First-principles data

With HSE06-D3(BJ)//r2SCAN+rVV10, we obtain for the reaction GeCl4(g) → GeCl3* + Cl* (dissociative adsorption) at the two atoms of one dimer (bare Si and bare Si) on H-terminated Si(001)-(2×1) except at the reaction site (slab model with a 2.36 nm² lateral cell) (remark: r2SCAN+rVV10 missed its lab check on barriers) an activation energy from the adsorbed state of 0.19 eV, a transition state energy with respect to the isolated reactants of -0.40 eV, a reverse barrier height Eb,rev of 3.13 eV and an energetic span of the reaction path (largest rise from any state to a later one) of 0.19 eV. With rev-vdW-DF2//r2SCAN+rVV10, we obtain for the etch step (*O)3Si(CH3) + HF(g) + HF(g) → (*O)3SiF + CH4(g) + HF(g) (HF replacing CH3, with a second HF as the proton's relay) on SiO2 (amorphous, Si-CH3 coverage 4.1 nm⁻²) (four-coordinate Si site, Si-O = 1.62/1.64/1.67 Å and Si-C = 1.85 Å in the initial state, 1.85 Å bond dissociates, 1.45 nm² periodic cell) (remark: r2SCAN+rVV10 missed its lab check on barriers; may include the release of crowding strain; one patch of a glass that a learned potential made; one site of one small amorphous model) an activation energy from the adsorbed state of 2.22 eV, a barrier height relative to the separated reactants of 1.34 eV and an energy barrier for the back reaction from the adsorbed product complex of 3.28 eV.